rhodium deposited at 30 monolayers per second on the (100) face of rhodium at 750 K | PBE hop and exchange barriers with kinetic Monte Carlo | fraction of atoms incorporated into the seed layer by exchange 0.0 %
Au/Pd(100) system at a strain of −2%, a growth temperature of 320 K and a deposition flux of 0.5 monolayers/s | PBE hop and exchange barriers with kinetic Monte Carlo | fraction of atoms incorporated into the seed layer by exchange 0.0 %